DFT results

| crystal | symmetry | system | functional | remark | result |
|---|---|---|---|---|---|
| ferroelectric orthorhombic hafnia | - | C(O)-Si(Hf) pair, charge +1, spin 1/2, on the O site with 4 Hf at a mean 2.18 Å, about C1 symmetry, nucleus: O with 3 Hf at 2.07 to 2.13 Å, 2.67 Å from the atom with the most spin | r²SCAN on HSE06 geometries | the electron may be partly the host's own | quadrupole coupling eQVzz/h of ¹⁷O 1.68 MHz; net spin on the atom (in its Voronoi cell) 0.034 electrons |
| β-gallium(III) oxide | #12 | Br(O) defect, charge +2, spin 1/2, on the O site with 3 Ga at a mean 1.91 Å, about C1 symmetry, nucleus: O with 3 Ga at 1.93 to 2.16 Å, with the most spin | r²SCAN on HSE06 geometries | this charge is never the stable one | quadrupole coupling eQVzz/h of ¹⁷O -7.60 MHz; net spin on the atom (in its Voronoi cell) 0.571 electrons |
| alpha-Al2O3 | R-3c | Au on Al's site, charge 0, spin 1, about C3 symmetry, nucleus: O with 4 Al at 1.83 to 2.00 Å, 4.21 Å from the atom with the most spin, mean of 3 alike | r²SCAN on HSE06 geometries | - | quadrupole coupling eQVzz/h of ¹⁷O 2.05 MHz; net spin on the atom (in its Voronoi cell) 0.011 electrons |
| MgO (magnesia) | - | N(O)-Ti(Mg) pair, charge -1, spin 1, about C2 symmetry, nucleus: O with 5 Mg at 2.05 to 2.11 Å and 1 Ti at 2.20 Å, 2.2 Å from the atom with the most spin | r²SCAN on HSE06 geometries | - | quadrupole coupling eQVzz/h of ¹⁷O -0.55 MHz; net spin on the atom (in its Voronoi cell) 0.035 electrons |
| monoclinic zirconium dioxide | - | N(O)-Sc(Zr) pair, charge -1, spin 1/2, on the O site with 4 Zr at a mean 2.21 Å, about C1 symmetry, nucleus: O with 4 Zr at 2.14 to 2.32 Å, 2.63 Å from the atom with the most spin | r²SCAN on HSE06 geometries | this charge is never the stable one | quadrupole coupling eQVzz/h of ¹⁷O -0.74 MHz; net spin on the atom (in its Voronoi cell) 0.027 electrons |
| hexagonal La2O3 | P-3m1 | N on O's site next to Zr on La's site, charge +3, spin 1/2, on the O site with 4 La at a mean 2.39 Å, about C1 symmetry, nucleus: O with 1 Zr at 2.17 Å and 3 La at 2.38 to 2.47 Å, 2.81 Å from the atom with the most spin | r²SCAN on HSE06 geometries | - | quadrupole coupling eQVzz/h of ¹⁷O 0.99 MHz; net spin on the atom (in its Voronoi cell) 0.024 electrons |
| HfSiO4 (hafnium orthosilicate) | #141 | B(Si)-Si(Hf) pair, charge -2, spin 1/2, about Cs symmetry, nucleus: O with 1 B at 1.54 Å, 1 Si at 1.75 Å and 1 Hf at 2.20 Å, 1.75 Å from the atom with the most spin, mean of 2 alike | r²SCAN on HSE06 geometries | - | quadrupole coupling eQVzz/h of ¹⁷O 4.55 MHz; net spin on the atom (in its Voronoi cell) 0.028 electrons |
| rutile TiO2 | P42/mnm | Tc on Ti's site, charge 0, spin 3/2, about D2h symmetry, nucleus: O with 2 Ti at 1.94 to 1.96 Å and 1 Tc at 1.99 Å, 1.99 Å from the atom with the most spin, mean of 4 alike | PBEsol on HSE06 geometries | the sign means little, as η is near 1 | quadrupole coupling eQVzz/h of ¹⁷O -2.34 MHz |
| ordered Hf0.5Zr0.5O2 | #7 | Sr(Hf)-V(O) pair, polar orthorhombic phase, Hf and Zr in alternate (001) planes, charge +1, spin 1/2, on the O site with 2 Hf and 1 Zr at a mean 2.11 Å, about C1 symmetry, nucleus: O with 2 Zr at 2.07 to 2.09 Å, 1 O at 2.20 Å, 1 Sr at 2.65 Å and 1 Hf at 2.83 Å, with the most spin | r²SCAN on HSE06 geometries | this charge is never the stable one | quadrupole coupling eQVzz/h of ¹⁷O -7.62 MHz; net spin on the atom (in its Voronoi cell) 0.461 electrons |
| alpha-quartz silicon dioxide | #154 | B(Si)-Na(i) pair, charge +1, spin 1/2, about C1 symmetry, nucleus: O with 1 B at 1.36 Å and 1 Si at 1.61 Å, 2.8 Å from the atom with the most spin | r²SCAN on HSE06 geometries | not fully relaxed | quadrupole coupling eQVzz/h of ¹⁷O -5.99 MHz; net spin on the atom (in its Voronoi cell) 0.025 electrons |